Simulation summary

Formula	Case	Method	Remark	Result
amorphous In-Ga-Zn oxide (In:Ga:Zn = 3:2:1)	In atom (bonded to 5 O at 2.07 to 2.22 Å), defect-free, quenched sample 2	r2SCAN with semicore states	such values missed their lab check, which had only other elements; a learned potential made the glass	quadrupole coupling C_Q of ¹¹⁵In 280 MHz
InGaZnO4 in a low-density amorphous state at 5.24 g/cm³	In atom (bonded to 5 O; 3.67 Å from the defect) at interstitial H (charge -1; as a hydroxyl; nearest metals Ga at 2.4 Å, Zn at 2.5 Å, Ga at 3.1 Å, Ga at 3.6 Å and Zn at 3.6 Å)	HSE06 on r2SCAN geometries	such values missed their lab check, which had only other elements; a learned potential made the glass; it may ionize in a larger cell; metals trap two of the electrons, and in HSE06 such forms are almost never as stable as charge +1; includes a lasting rearrangement of the glass	quadrupole coupling C_Q of ¹¹⁵In -149 MHz
amorphous In-Ga-Zn-O (In:Ga:Zn = 3:1:2)	In atom (bonded to 6 O; 3.22 Å from the defect) at an O vacancy holding one H (charge -1; as H on metal; the missing O was bonded to 3 In and 1 Zn; nearest metals In at 1.7 Å, In at 2.1 Å, In at 2.5 Å, In at 2.7 Å and Zn at 3.7 Å)	DFT-r2SCAN	such values missed their lab check, which had only other elements; a learned potential made the glass; it may ionize in a larger cell; metals trap two of the electrons, and in HSE06 such forms are almost never as stable as charge +1	quadrupole coupling C_Q of ¹¹⁵In 174 MHz; field-gradient asymmetry η 0.64
amorphous In-Ga-Zn-O (In:Ga:Zn = 4:2:3)	In atom (bonded to 6 O; 3.09 Å from the defect) at interstitial H (charge +1; as a hydroxyl; nearest metals Ga at 2.3 Å, Zn at 2.4 Å, Ga at 2.8 Å, In at 3.1 Å and Zn at 3.2 Å)	LAK on r2SCAN geometries	such values missed their lab check, which had only other elements; a learned potential made the glass	quadrupole coupling C_Q of ¹¹⁵In -143 MHz